First-principles data

| formula | system | functional | remark | axial ⁹¹Zr hyperfine coupling b (A∥ = a + 2b) [MHz] |
|---|---|---|---|---|
| m-zirconium(IV) oxide | Y dopant on a Zr site next to a C dopant on an O site, charge 0, spin 1/2, on the O site with 3 Zr at a mean 2.09 Å, about C1 symmetry, nucleus: Zr with 6 O at 2.09 to 2.31 Å and 1 C at 2.25 Å, 2.25 Å from the atom with the most spin | HSE06 hybrid DFT | the isotropic part lacks core polarization | -1.33 |